Calculated properties

| Formula | Symmetry | Case | Method | Remark | Highest zone-center phonon [cm-1] |
|---|---|---|---|---|---|
| cadmium chloride (CdCl₂) | R-3m | +1.5% biaxial strain in the (0001) plane, other dimensions held | rev-vdW-DF2 | without LO-TO splitting | 217 |